First-principles data

formula; symmetry; case; method; remark; result
4H-silicon carbide; -; P substituting for C complexed with P substituting for Si, ground-state configuration in each charge state; r2SCAN meta-GGA; "the pair may not be bound; not checked against measurements"; "relaxation volume (charge +2, Fermi level at the valence band top) 9.8 Å³; relaxation volume (charge +2, Fermi level at the conduction band bottom) 10.5 Å³; slope of the formation energy with tensile biaxial strain in the (001) plane (charge +2, Fermi level at the valence band top) -321 meV/%; slope of the formation energy with tensile strain under uniaxial stress along [100] (charge +2, Fermi level at the valence band top, minimum over orientations) -131 meV/%; slope of the formation energy with tensile strain under uniaxial stress along [100] (charge +2, Fermi level at the valence band top, maximum over orientations) -124 meV/%"
silicon (Si); -; B substitutional complexed with an In substitutional, ground-state configuration in each charge state; r2SCAN meta-GGA; the pair may not be bound; "relaxation volume (charge -2, Fermi level at the valence band top) -5.9 Å³; relaxation volume (charge -2, Fermi level at the conduction band bottom) -0.3 Å³; slope of the formation energy with tensile biaxial strain in the (001) plane (charge -2, Fermi level at the valence band top) 45 meV/%; slope of the formation energy with tensile strain under uniaxial stress along [110] (charge -2, Fermi level at the valence band top, minimum over orientations) 15 meV/%; slope of the formation energy with tensile strain under uniaxial stress along [110] (charge -2, Fermi level at the valence band top, maximum over orientations) 28 meV/%"
HfO2; Pca21; Y on Hf's site, in its lowest form at each charge; DD-r²SCAN; not checked against measurements; "relaxation volume (charge -1, Fermi level at the valence band top) 7.3 Å³; relaxation volume (charge -1, Fermi level at the conduction band bottom) 5.5 Å³; slope of the formation energy with tensile biaxial strain in the (001) plane (charge -1, Fermi level at the valence band top) -142 meV/%; slope of the formation energy with tensile strain under uniaxial stress along [100] (charge -1, Fermi level at the valence band top) -19 meV/%"